cubic BaZrO3 (space group Pm-3m) by rev-vdW-DF2 => elastic constant C33 312 GPa, elastic constant C44 86.4 GPa, elastic constant C66 86.4 GPa
gadolinium calcium oxyborate (space group Cm) by r2SCAN+D3 => elastic constant C33 170 GPa, elastic constant C44 27.4 GPa, elastic constant C66 53.1 GPa